Task: estimate the r²SCAN result for Ni substituting for Ru at the Σ5 (310)[001] symmetric tilt grain boundary in CsCl-type RuAl (one solute atom per 0.84 nm²) (remark: not checked against measurements).
Answer: impurity segregation energy at the most favourable site with respect to a substitutional lattice site in bulk RuAl (negative = exothermic) 0.22 eV